Simulation summary

compound	symmetry	theory	result
Y₃CS₂	#12	r2SCAN	density of states at the Fermi energy 0.26 per eV per atom
In(SH)S	#31	r²SCAN shifted to the HSE06 gap	refractive index along the a axis at 589 nm 2.72; refractive index along the b axis at 589 nm 2.87; real part of the refractive index for E ∥ c at 589 nm 2.81